Simulation summary

At the r2SCAN+D3(BJ) level, C6H12Bi2O8 [P-1] shows a formation energy of -0.6 eV atom⁻¹.